Ir3 W1 (#221), substitutional tantalum on the tungsten site, 1 in 8
functional: DFT-r2SCAN
DOS within ~0.4 eV of E_F: 0.652 states/eV per atom

In5 Rh1 Sc1 (#123), neutral indium on the scandium site, 28-atom cell
functional: rMS-RPBEl
DOS within ~0.4 eV of E_F: 0.377 states/eV per atom

NbPd6Cu (P4/mmm), Fe substituting for Cu, 1 in 4
functional: DFT-PBEsol
DOS within ~0.4 eV of E_F: 0.710 states/eV per atom
electron spin polarization in an energy window around E_F: -4.28 %
net spin magnetization integrated over the cell: 4.155 μB
highest spin magnetic moment among all atomic sites: 3.379 μB

Mo6 Nb5 Ti1 (#71)
functional: r2SCAN+rVV10
DOS within ~0.4 eV of E_F: 0.845 states/eV per atom

Fe1 Sc5 Zn4 (#123), substitutional aluminum on the zinc site (next to 8 Sc and 6 Zn), 1 in 16
functional: r2SCAN+rVV10
DOS within ~0.4 eV of E_F: 0.673 states/eV per atom

Au8 Ti1 (#139)
functional: MS-PBEl
DOS within ~0.4 eV of E_F: 0.638 states/eV per atom

Au6 La1 (#15), neutral lanthanum-site vacancy, 28-atom cell
functional: r2SCAN+SOC
DOS within ~0.4 eV of E_F: 0.349 states/eV per atom

ZrTiCu (P4/nmm), Ag substituting for Ti, 1 in 8
functional: DFT-HSE06
DOS within ~0.4 eV of E_F: 0.620 states/eV per atom

Ru7Co3 (P-6m2), Ga substituting for Co (site 2 of 2), 16.7% Ga
functional: vdW-DF2
DOS within ~0.4 eV of E_F: 1.051 states/eV per atom
electron spin polarization in an energy window around E_F: -4.90 %
net spin magnetization integrated over the cell: 5.282 μB
highest spin magnetic moment among all atomic sites: 1.110 μB

Hf3 Si8 Ti3 W2 (#6), substitutional nickel on the silicon site (site 8 of 8), 1 in 16
functional: DFT-r2SCAN
remark: doubtful: the cell may not be fully relaxed
DOS within ~0.4 eV of E_F: 0.459 states/eV per atom

Ag3 La4 Pd1 (#25), neutral lanthanum-site vacancy (next to 6 Ag and 1 Pd), 32-atom cell
functional: optB88-vdW
DOS within ~0.4 eV of E_F: 0.960 states/eV per atom

Mg5 Sc4 (#139), substitutional indium on the magnesium site (next to 8 Mg and 4 Sc), 20% In
functional: OFR2
DOS within ~0.4 eV of E_F: 0.880 states/eV per atom